Computed values

At the DD-PBE0 on HSE06 geometries level, a substitutional Pd impurity at the Sn site in rutile SnO2 (charge +1, spin 1/2, about C2v symmetry, nucleus: Sn with 6 O at 2.02 to 2.27 Å, 2.27 Å from the atom with the most spin, mean of 2 alike) (remark: the isotropic part lacks core polarization) shows an isotropic component of the tin-119 hyperfine tensor of 67.1 MHz and a ¹¹⁹Sn dipolar hyperfine coupling T (A∥ = a_iso + 2T) of 4.09 MHz.